DFT results

## WTe2 (tungsten(IV) telluride) (#187), 2D sheet, 1 ML
rVV10 results
energy of cleavage: 0.4 J/m^2

## MgWO4 (magnesium wolframate) (#15), 2D sheet, 1 ML
r2SCAN+D3(BJ) results
energy of cleavage: 0.4 J/m^2

## ReMoS3Te (#31), 2D sheet, 1 ML
r2SCAN+D3(BJ) results
energy of cleavage: 0.5 J/m^2

## TiHf2Te6 (#12), 2D sheet, 1 ML
rVV10 results
energy of cleavage: 0.4 J/m^2